Calculated properties

gaseous bis(1-dimethylamino-2-propoxo)nickel (Ni(dmap)2), C atom (bonded to H, O and 2 C; one of 2 alike), isolated molecule by HSE06 ΔSCF on r2SCAN+rVV10 geometries (remark: its lab check passed, but lacked some of these elements) → C 1s ionization potential (IP, relative to vacuum, aligned to one experimental line) 291.05 eV, C 1s binding energy shift relative to C bonded to 4 H in gas-phase CH4 0.21 eV
dried amorphous SiO2, with strained, exposed Si and 1.4 free OH per nm², C atom (in C6H10; bonded to 2 C, and to O of the surface) of reacted 3-hexyne (inserted into a surface Si-O bond), coverage 0.69 per nm² by HSE06 ΔSCF on r2SCAN+rVV10 geometries (remark: its lab check passed, but had no case like this; one small patch, and a learned potential made the glass; the surface is metastable, as it has a lower form; other products may be lower) → C 1s core-electron binding energy (CEBE) from the adsorbate-free substrate's vacuum level on a scale anchored to one measured line 292.04 eV
clean (0001) surface of ruthenium, C atom (in C11H13Hf; bonded to 3 H and Hf, and to 3 Ru of the surface) of reacted HfCp2Me2 (split into C11H13Hf (on Ru) and CH3 (on Ru)), coverage 0.99 per nm² by PBEsol ΔSCF on r2SCAN+rVV10 geometries (remark: its lab check passed, but had no case like this; other products may be lower) → C 1s core-level binding energy relative to EF (calibrated against one experimental peak) 284.98 eV
bare monoclinic HfO2(-111), C atom (in C9H17HfN2; bonded to H, 2 C and Hf; one of 5 alike) of the adsorbed product of the step HfCp(NMe2)3 → Hf(C5H5)(NMe2)2* + NMe2*, coverage 0.76 per nm² by PBEsol ΔSCF on r2SCAN+rVV10 geometries (remark: its lab check passed, but had no case like this; the product may have lower forms) → C 1s core-electron binding energy (CEBE) from the adsorbate-free substrate's vacuum level on a scale anchored to one measured line 290.03 eV
clean (111) surface of rhodium, C atom (bonded to H, O and 2 C) of intact adsorbed AlMe2(OiPr), coverage 1.01 per nm² by RPBE ΔSCF on r2SCAN+rVV10 geometries (remark: its lab check passed, but had no case like this; partly dissociated, with a bond stretched by over 18%; at best metastable, as a reacted form is lower) → C 1s core-level binding energy relative to EF (calibrated against one experimental peak) 285.89 eV
bare (001) surface of C54-TiSi2, C atom (bonded to 3 H and Al) of intact adsorbed AlMe2Cl, coverage 0.64 per nm² by r2SCAN ΔSCF on r2SCAN+rVV10 geometries (remark: its lab check passed, but had no case like this; the thin slab distorts; the surface is metastable, as it has a lower form; at best metastable, as a reacted form is lower) → C 1s core-level binding energy relative to EF (calibrated against one experimental peak) 283.78 eV
non-crystalline InGaZnO4 carrying 6.9 OH per nm² of surface, C atom (bonded to 3 H and Al; C-Al 2.00 Å; one of 2 alike) of intact adsorbed AlMe3, coverage 0.86 per nm² by HSE06 ΔSCF on r2SCAN+rVV10 geometries (remark: its lab check passed, but had no case like this; one small patch, and a learned potential made the glass; the surface is metastable, as it has a lower form; at best metastable, as a reacted form is lower) → C 1s core-electron binding energy (CEBE) from the adsorbate-free substrate's vacuum level on a scale anchored to one measured line 287.92 eV
bare Ta(110), C atom (in C2H5O; bonded to 3 H and C) of reacted EtOH (split into C2H5O (on Ta) and H (on Ta)), coverage 0.81 per nm² by PBEsol ΔSCF on r2SCAN+rVV10 geometries (remark: other products may be lower) → C 1s core-level binding energy relative to EF (calibrated against one experimental peak) 284.91 eV
amorphous Al2O3 with 7.2 OH per nm², C atom (bonded to 2 H, and to O and Al of the surface) of intact adsorbed CH2, coverage 0.90 per nm² by HSE06 ΔSCF on r2SCAN+rVV10 geometries (remark: one small patch, and a learned potential made the glass; the surface is metastable, as it has a lower form; at best metastable, as a reacted form is lower; a bond of the surface opens) → C 1s core-electron binding energy (CEBE) from the adsorbate-free substrate's vacuum level on a scale anchored to one measured line 290.46 eV
bare NiSi(010), in the setting Pnma, whose b is the shortest axis, C atom (bonded to F, and to 2 Si and Ni of the surface) of intact adsorbed CF, coverage 0.89 per nm² by RPBE ΔSCF on r2SCAN+rVV10 geometries (remark: its lab check passed, but had no case like this; the thin slab distorts; the surface is metastable, as it has a lower form; a bond of the surface opens) → C 1s core-level binding energy relative to EF (calibrated against one experimental peak) 284.30 eV
monoclinic HfO2(010) slab contacted on both sides by TiN(001), with a surplus of 3.7 O atoms nm⁻², added C atom (bonded to 1 Ti at 1.88 Å and 3 Hf at 2.22 to 2.38 Å; 2.2 Å into the monoclinic HfO2(010) from the electrode's outer plane) at C on O's site (2.2 Å into the monoclinic HfO2(010) from the electrode's outer plane) in a stack by PBEsol ΔSCF on r2SCAN geometries (remark: atoms' shifts narrowly missed their lab check; one small model of the interface; the oxide's binding energies are probably too high) → C 1s core-level binding energy referenced to EF and calibrated against one experimental peak 281.37 eV
Ge(100)-(2×1):H,OH with one of each on every dimer and all OH along the same edge of the row, C atom (in C9H24HfN3; bonded to 2 H, N and C; one of 3 alike) of the adsorbed product of the step O-H* + Hf(NEtMe)4 → O-Hf(NEtMe)3* + HNEtMe, coverage 0.78 per nm² by HSE06 ΔSCF on r2SCAN+rVV10 geometries (remark: its lab check passed, but had no case like this; the product may have lower forms) → C 1s core-electron binding energy (CEBE) from the adsorbate-free substrate's vacuum level on a scale anchored to one measured line 290.31 eV